DFT results

inward diffusion of O at the Ru(10-11) surface, the most weakly bound atom of an adsorbed layer of 4.5 O atoms/nm² (3 per cell), with the others left on the surface, from its most stable site up to 2.15 Å deep to that 2.15 to 4.3 Å deep / BEEF-vdW + harmonic transition-state theory on rescaled rev-vdW-DF2 geometries and vibrations (remark: not checked against measurements) / log₁₀(k/s⁻¹) at 200 °C -13.7 / log₁₀(k/s⁻¹) at 300 °C -9.0 / log₁₀(k/s⁻¹) at 400 °C -5.8
amorphous La2Si2O7, reaction Si-O + CH3OH → Si-OCH3 + H-O of one molecule with one Si-O bond, at one 1.66 Å bond picked as typical, with the attacked Si bonded to 4 O, and the leaving O to 2 Si at an angle of 118° to the bond / transition-state theory on r²SCAN+rVV10 (remark: not checked against measurements; a learned potential made the glass; other bonds change too; may be several orders of magnitude too high; the search is unsure in glasses with a metal; includes the molecule's move from another atom, where it may react more easily; no tunnelling or back reaction) / log10(k/s⁻¹) at 25 °C, with the molecule already next to the bond -6.6